HSE06 run on BeGeN2 in Pna21, Ge-on-N antisite defect (Ge(N)), Wyckoff position 4a (0.09, 0.63, 0.39) (remark: further charges may be stable) finished: trap level Et − Ev (0/-) = 2.97 eV, trap depth Ec − Et (0/-) = 2.06 eV
r2SCAN+rVV10 with HSE06 band edges run on kesterite Ag2SnTe4Zn, Sb incorporated on the Sn sublattice (Sb(Sn)) finished: trap level Et − Ev (+/0) = 0.34 eV, trap depth Ec − Et (+/0) = 0.54 eV, trap level Et − Ev (0/-) = 0.80 eV, trap depth Ec − Et (0/-) = 0.08 eV
HSE06 run on alpha-GaN, complex formed by O incorporated on the N sublattice and S incorporated on the N sublattice (O(N)–S(N)) finished: trap level Et − Ev (2+/0) = 3.10 eV, trap depth Ec − Et (2+/0) = 0.09 eV
r2SCAN run on 4H-CSi, complex formed by S incorporated on the C sublattice and Ti incorporated on the Si sublattice (S(C)–Ti(Si)) finished: trap level Et − Ev (2+/+) = 1.59 eV, trap level Et − Ev (+/0) = 2.24 eV
r2SCAN with HSE06 band edges run on In4O12Sn3 in P1, Sn-on-In antisite defect (Sn(In)), Wyckoff position 1a (0.53, 0.29, 0.18) (remark: further charges may be stable; Its formation energy is below zero at every Fermi level, so either the crystal takes up this defect in bulk, or a competing phase that would limit it isn't listed) finished: trap level Et − Ev (+/0) = 2.74 eV, trap depth Ec − Et (+/0) = 0.01 eV
r2SCAN+rVV10 with HSE06 band edges run on RbBSe3 in P21/c, N on Se's site, site 4e at 0.04 0.69 0.86 finished: trap level Et − Ev (0/-) = 0.82 eV, trap depth Ec − Et (0/-) = 1.68 eV
HSE06 run on YSc2N3 in P-3m1, interstitial Y (remark: further charges may be stable) finished: trap level Et − Ev (3+/2+) = 0.91 eV, trap depth Ec − Et (3+/2+) = 0.00 eV, trap level Et − Ev (2+/+) = 0.91 eV, trap depth Ec − Et (2+/+) = 0.00 eV, trap level Et − Ev (+/0) = 0.91 eV, trap depth Ec − Et (+/0) = 0.00 eV
r2SCAN with HSE06 band edges run on ordered AgGaTe0.5S1.5 in C2, vacancy on the S sublattice (V(S)), Wyckoff position 4c at (0.25, 0.71, 0.7) (remark: further charges may be stable) finished: trap level Et − Ev (2+/0) = 0.66 eV, trap depth Ec − Et (2+/0) = 1.26 eV, trap level Et − Ev (0/-) = 1.48 eV, trap depth Ec − Et (0/-) = 0.44 eV, trap level Et − Ev (-/2-) = 1.91 eV, trap depth Ec − Et (-/2-) = 0.01 eV
HSE06 run on MgZnTe2 in P-4m2, Li on Zn's site (remark: further charges may be stable) finished: trap level Et − Ev (0/-) = 0.10 eV, trap depth Ec − Et (0/-) = 2.44 eV
HSE06 run on AgAlCd2O4 in I-42m, H in an interstitial position (H(i)) finished: trap level Et − Ev (+/0) = 1.34 eV, trap depth Ec − Et (+/0) = 0.02 eV
HSE06 run on CdGaNO in Pca21, vacancy on the N sublattice (V(N)) finished: trap level Et − Ev (3+/+) = 0.71 eV, trap depth Ec − Et (3+/+) = 0.94 eV
r2SCAN with HSE06 band edges run on tetragonal AgInS2, vacancy on the S sublattice (V(S)) (remark: further charges may be stable) finished: trap level Et − Ev (2+/0) = 0.45 eV, trap depth Ec − Et (2+/0) = 1.01 eV
r2SCAN run on α-quartz SiO2 in P3221, vacancy of O next to interstitial H finished: trap level Et − Ev (+/-) = 4.33 eV
HSE06 run on AsCuGa2S2 in I-4m2, C incorporated on the As sublattice (C(As)) finished: trap level Et − Ev (0/-) = 0.07 eV, trap depth Ec − Et (0/-) = 1.09 eV
r2SCAN run on HfZrO4 in Pc, vacancy of Hf next to a vacancy of O, an ordered alloy (remark: the host may rearrange around v_Hf–v_O(+2); a lower state of v_Hf–v_O(+2) may be missing; the host may rearrange around v_Hf–v_O(+1)) finished: trap level Et − Ev (2+/+) = 0.46 eV
r2SCAN with HSE06 band edges run on ordered Mg0.5Zn0.5Se0.5S0.5 in P3m1, vacancy on the Mg sublattice (V(Mg)) finished: trap level Et − Ev (-/2-) = 1.92 eV, trap depth Ec − Et (-/2-) = 0.94 eV
HSE06 run on zinc-blende AlN, N-on-Al antisite defect (N(Al)) finished: trap level Et − Ev (2+/+) = 1.51 eV, trap depth Ec − Et (2+/+) = 3.05 eV, trap level Et − Ev (+/0) = 2.27 eV, trap depth Ec − Et (+/0) = 2.29 eV, trap level Et − Ev (0/-) = 3.18 eV, trap depth Ec − Et (0/-) = 1.38 eV
r2SCAN with HSE06 band edges run on CaO8TeZr2 in Cmmm, Ca-on-Zr antisite defect (Ca(Zr)) finished: trap level Et − Ev (0/-) = 1.16 eV, trap depth Ec − Et (0/-) = 2.78 eV, trap level Et − Ev (-/2-) = 1.26 eV, trap depth Ec − Et (-/2-) = 2.67 eV
HSE06 run on corundum (Al2O3), complex formed by C incorporated on the Al sublattice and Hf incorporated on the Al sublattice (C(Al)–Hf(Al)) (remark: C_Al–Hf_Al(-3) has rearranged away from the named sites; the host may rearrange around C_Al–Hf_Al(-3); C_Al–Hf_Al(-4) can rearrange into a lower defect; C_Al–Hf_Al(-4) has rearranged away from the named sites; the host may rearrange around C_Al–Hf_Al(-4); C_Al–Hf_Al(-4) may not be converged) finished: trap level Et − Ev (3-/4-) = 6.38 eV, trap depth Ec − Et (3-/4-) = 1.72 eV
r2SCAN with HSE06 band edges run on MgO6Ta2 in Pbcn, Co incorporated on the Mg sublattice (Co(Mg)) (remark: further charges may be stable) finished: trap level Et − Ev (3+/2+) = 0.63 eV, trap depth Ec − Et (3+/2+) = 5.13 eV, trap level Et − Ev (2+/+) = 1.22 eV, trap depth Ec − Et (2+/+) = 4.54 eV, trap level Et − Ev (+/0) = 2.21 eV, trap depth Ec − Et (+/0) = 3.55 eV
PBE0 run on baddeleyite (O2Zr), complex formed by Al incorporated on the Zr sublattice and Ge incorporated on the Zr sublattice (Al(Zr)–Ge(Zr)) (remark: the host may rearrange around Al_Zr–Ge_Zr(+1)) finished: trap level Et − Ev (+/0) = 1.09 eV
r2SCAN+rVV10 with HSE06 band edges run on trigonal Te, Sb substitutional (Sb(Te)) finished: trap level Et − Ev (0/-) = 0.00 eV, trap depth Ec − Et (0/-) = 0.60 eV
DD-RSH-CAM run on fergusonite LuO4Ta in C2/c, H in an interstitial position (H(i)) finished: trap level Et − Ev (+/-) = 4.95 eV, trap depth Ec − Et (+/-) = 1.99 eV
r2SCAN+rVV10 with HSE06 band edges run on 2H-WS2 in P63/mmc, P on S's site finished: trap level Et − Ev (0/-) = 0.10 eV, trap depth Ec − Et (0/-) = 1.56 eV
HSE06 run on tetragonal As2O5, S incorporated on the O sublattice (S(O)), 8b site (0.02, 0.76, 0.67) finished: trap level Et − Ev (+/0) = 1.07 eV, trap depth Ec − Et (+/0) = 2.61 eV
r2SCAN with HSE06 band edges run on wurtzite-derived CdGeN2, Sb incorporated on the Ge sublattice (Sb(Ge)) finished: trap level Et − Ev (+/0) = 2.25 eV, trap depth Ec − Et (+/0) = 0.02 eV
HSE06 run on BaTe2 in I4/mcm, N incorporated on the Te sublattice (N(Te)) finished: trap level Et − Ev (0/-) = 0.31 eV, trap depth Ec − Et (0/-) = 0.81 eV
DD-RSH-CAM run on N2O3Ti3 in Cmcm, S incorporated on the N sublattice (S(N)) (remark: further charges may be stable) finished: trap level Et − Ev (+/0) = 3.23 eV, trap depth Ec − Et (+/0) = 0.01 eV
DD-RSH-CAM run on CuPt-ordered Ga2AsP in R3m, P vacancy (remark: further charges may be stable) finished: trap level Et − Ev (+/0) = 0.74 eV, trap depth Ec − Et (+/0) = 1.18 eV, trap level Et − Ev (0/-) = 0.87 eV, trap depth Ec − Et (0/-) = 1.05 eV, trap level Et − Ev (-/3-) = 1.31 eV, trap depth Ec − Et (-/3-) = 0.61 eV
HSE06 run on LaO6PdSb in P312, La-on-Pd antisite defect (La(Pd)) (remark: further charges may be stable) finished: trap level Et − Ev (0/-) = 0.47 eV, trap depth Ec − Et (0/-) = 3.08 eV
r2SCAN with HSE06 band edges run on Al2Mo3O12 in Pbcn, N incorporated on the O sublattice (N(O)), 8d site (0.02, 0.18, 0.42) finished: trap level Et − Ev (3+/2+) = 0.24 eV, trap depth Ec − Et (3+/2+) = 5.05 eV, trap level Et − Ev (0/-) = 2.46 eV, trap depth Ec − Et (0/-) = 2.82 eV
DD-RSH-CAM run on Ba2FInO3 in P4/nmm, Mg incorporated on the In sublattice (Mg(In)) (remark: further charges may be stable) finished: trap level Et − Ev (0/-) = 1.60 eV, trap depth Ec − Et (0/-) = 3.50 eV